Computed values

Q: What does DFT-HSE06 give for a two-dimensional (2D) nanosheet of Zr3S2Se3Te?
A: The E_vac − E_CBM is 4.9 eV.

Task: estimate the DFT-HSE06 result for CdAs2(001) surface [P41212] (5.1 Å film).
Answer: E_vac − E_CBM 3.2 eV

Task: estimate the DFT-r2SCAN result for the (11-20) surface of HfZr2SiC4 [P3m1] (5.2 Å film).
Answer: E_vac − E_CBM 2.8 eV

Q: What does SOGGA give for SrV3O8(110) surface [C2/m] (4.7 Å film)?
A: The E_vac − E_CBM is 5.3 eV.

Task: estimate the DFT (LDA) result for a two-dimensional (2D) nanosheet of ordered PtS1.5Se0.5 [P21/m] (1 layer).
Answer: E_vac − E_CBM 4.8 eV

Task: estimate the HSEsol result for the (11-20) surface of MgHg3Te4 [R3m] (11.5 Å film).
Answer: E_vac − E_CBM 4.2 eV

Task: estimate the r²SCAN+D3(BJ) result for a two-dimensional (2D) nanosheet of NbS2F2 [P-1] (1 layer).
Answer: E_vac − E_CBM 3.8 eV

Q: What does optB88-vdW give for ordered Mg0.5Zn0.5Se(110) surface [Pna21] (10.7 Å film)?
A: The E_vac − E_CBM is 3.8 eV.

Task: estimate the DFT-HSE06 result for the (11-20) surface of CdAlAsSe [R3m] (6.2 Å film).
Answer: E_vac − E_CBM 4.1 eV

Task: estimate the HISS result for Ca2BN2F(001) surface [Pnma] (14.9 Å film).
Answer: E_vac − E_CBM 1.6 eV

Q: What does WC give for MgHgBeS3(11-20) surface [P3m1] (3.9 Å film)?
A: The E_vac − E_CBM is 3.3 eV.

Task: estimate the DFT (LDA) result for β-ZnMoO4(110) surface (7.2 Å film).
Answer: E_vac − E_CBM 5.6 eV

Q: What does DFT-r2SCAN give for the (11-20) surface of Y2CS [P63/mmc] (5.5 Å film)?
A: The E_vac − E_CBM is 2.8 eV.

Q: What does DFT-r2SCAN give for the (010) surface of Hg2SeTe [Pmn21] (9.0 Å film)?
A: The E_vac − E_CBM is 4.5 eV.

Q: What does DFT-r2SCAN give for Rb2AuCl(10-10) surface [R-3m] (8.1 Å film)?
A: The E_vac − E_CBM is 2.0 eV.

Task: estimate the DFT-r2SCAN result for the (010) surface of Li2CaI4 [C2/m] (11.4 Å film).
Answer: E_vac − E_CBM 2.4 eV

Q: What does r²SCAN+SOC give for Ca4PBr5(010) surface [C2/m] (6.2 Å film)?
A: The E_vac − E_CBM is 2.6 eV.

Q: What does HSEsol+SOC give for the (100) surface of Ge2STe [P21/m] (5.8 Å film) (remark: doubtful: the cell's symmetry or starting geometry may have kept it from a lower structure)?
A: The E_vac − E_CBM is 3.3 eV.

Q: What does DFT-PBEsol give for a neutral Te-on-Se antisite defect in a sheet of Pt3TeS4Se (36-atom cell) (remark: doubtful)?
A: The E_vac − E_CBM is 3.9 eV.

Task: estimate the DFT-r2SCAN result for LaAuO(11-20) surface [R-3m] (4.1 Å film).
Answer: E_vac − E_CBM 2.5 eV

Q: What does DFT-r2SCAN give for a two-dimensional (2D) nanosheet of YFeF6?
A: The E_vac − E_CBM is 6.0 eV.

Q: What does BEEF-vdW give for Al4P2AsSb(11-20) surface [P3m1] (10.0 Å film)?
A: The E_vac − E_CBM is 4.0 eV.

Task: estimate the DFT-PBEsol result for Cl incorporated on the S sublattice (next to 1 Cr and 2 In) in a sheet of InCrS3 (1 in 12) (remark: doubtful).
Answer: E_vac − E_CBM 4.9 eV

Task: estimate the TASK result for a (110) film of MgC2 (about 14 Å thick).
Answer: E_vac − E_CBM 3.5 eV